Computed values

According to r2SCAN, Ca3MgNi8O16 in Pm has a theoretical electronic band gap of 0.00 eV.
At the r2SCAN level, Hf2ZrTa4Nb8 in I4/m shows a volume per atom of 18.8 Å³/atom.
At the r2SCAN level, NbTeS4 in P2_1/c shows a spectral width of the transparent region above the lowest plasmon frequency of 0.00 eV, a spectral bandwidth of optical hyperbolicity of 1.79 eV, a CIE 1976 a,b chroma of 15, a CIELAB L* of 59, a red–green coordinate a* of 13 and a yellowness (b*) of 8.
According to r2SCAN, a (110)-oriented Bi2GeO5 surface in Cmc2_1 has a surface formation energy of 0.86 J/m².
According to an optimally tuned hybrid (PBE-based, with a spin-orbit correction), Zn2AsI in I-42d has a theoretical difference between the minimum direct gap and the fundamental gap with the optimally tuned hybrid functional of 0.00 eV.
At the isotropic Eliashberg theory in PBEsol level, ZrNb2C3 in I4/mmm shows an isotropic Migdal–Eliashberg critical temperature of 8.9 K.
According to r2SCAN with independent particles and HSE06's gap, Si3As11 in Pm (gap: HSE06, wavelength: 589, thickness: 500) has a polarization-dependent absorption edge shift of 0.61 eV, an abs. coeff. (589 nm) of 10.66 per μm, a maximum theoretical power conversion efficiency (PCE) of a solar absorber layer 500 nm thick of 23.9 % and an independent-particle electronic dielectric constant of 12.46.
At the r2SCAN+rVV10 level, ThGe4S6 in P-1 shows a density ρ of 4.27 g/cm³, an energy relative to competing phases of 128 meV atom⁻¹ and an E_coh per atom of 4.46 eV per atom.
At the Eliashberg theory (on r2SCAN's linear response, with PBEsol's spin-orbit correction) level, HfTa2VRe4 in R-3m (spin-orbit: if heavy) shows a r2SCAN superconducting transition temperature from isotropic Eliashberg theory including any spin-orbit correction of 0.0 K, an anisotropic Migdal–Eliashberg critical temperature T_c (r²SCAN, SOC-corrected where applicable) of 0.0 K, a λ_ep (r2SCAN, with any SOC correction) of 0.27, a r2SCAN logarithmically averaged phonon energy ħω_log, with the spin-orbit coupling correction if any of 19.6 meV, a r2SCAN electronic specific heat coefficient γ, including any spin-orbit correction of 12.00 mJ/(mol K²) and a λ⟨ω²⟩ of 125 meV².
At the r2SCAN+rVV10 level, the (101) surface of InGeP in Pmn21 shows a surface formation energy of 1.06 J/m².
At the HSE06 with independent particles level, LiLaPt2O6 in Pmn21 (wavelength: 193) shows an optical absorption coefficient at 193 nm (HSE06 bands) of 92.44 per μm and an independent-particle optical dielectric constant from the HSE06 band structure of 6.98.
At the r2SCAN+U level, TaV3O6 in R3 shows a rigidity modulus of 91 GPa and a Young's modulus of 236 GPa.
According to Boltzmann equation in r2SCAN, MgZnNbO2F3 in Pmn2_1 (temperature: 300) has an average lattice thermal conductivity at room temperature from the Boltzmann transport equation with r2SCAN of 7.54 W/(m K), a κ_lat along the lowest-conductivity axis (T = 300 K, r²SCAN) of 1.93 W/(m K), a r2SCAN anisotropy ratio (max/min) of the lattice thermal conductivity κ_L at room temperature of 6.5, a mode-averaged phonon linewidth normalized by frequency at room temperature with the r2SCAN meta-GGA of 1.5 % and a r2SCAN BTE coherent share of κ_lat at room temperature of 5.27 %.
At the r2SCAN level, IrPS in Pmn2_1 shows a theoretical electronic band gap of 1.42 eV.
At the r2SCANh level, CaO2 in I4/mmm shows a theoretical electronic band gap of 4.61 eV.
When Y2W3O12 (Pbcn) is measured, the density is 4.4 g/cm³. According to r2SCAN, Y2W3O12 in P2_1/c has a density ρ of 6.75 g/cm³, an energy relative to competing phases of 11 meV atom⁻¹ and an E_coh per atom of 6.75 eV per atom.
According to isotropic Eliashberg theory in r2SCAN, BaGe in Cmcm (spin-orbit: if heavy) has an isotropic Migdal–Eliashberg critical temperature of 0.0 K.
According to r2SCAN, LaZn2Ga2 in I4/mmm has a volume per atom of 19.5 Å³/atom.
At the r2SCAN+rVV10 level, Pb3SbF9 in P4/nmm shows a formation energy of -2.56 eV per atom.
According to r2SCAN, InAl3SbAs3 in R3m has a magnetic moment per atom of 0.00 μ_B/atom.
According to phonons alone in r2SCAN, at 300 K, Nb5S4 in I4/m has an electron mean free path λ at room temperature (r2SCAN, with any SOC correction) of 2.6 nm and a resistivity due to phonon scattering at room temperature, calculated with the r2SCAN functional and any correction for spin-orbit interaction of 101.77 μΩ cm.
At the r2SCAN level, Sc5SiS4 in I4/m shows a density ρ of 3.46 g/cm³, an energy relative to competing phases of 2 meV atom⁻¹, an E_coh per atom of 5.53 eV per atom and a DOS(E_F) of 0.40 per eV per atom.
According to strained cells' stresses (r2SCAN+rVV10), Cu2TiTe3 in Imm2 (temperature: 600, bands: hse06, carriers: holes, doping: 19) has a longitudinal modulus used as AMSET input of 58 GPa.
At the r2SCAN level, PtIrO2 in R-3m shows a r2SCAN resistivity of a square wire of width 8 nm at room temperature of 14.4 μΩ cm.